Calculated properties

HSE06 run on OH on Se's site in free-standing monolayer SnSe (puckered) (remark: such values missed their lab check) finished: (+1/−1) transition level above the valence band = 1.07 eV, (+1/−1) transition level below the conduction band = 0.53 eV, (+1/-1) charge transition level relative to the vacuum level = -3.71 eV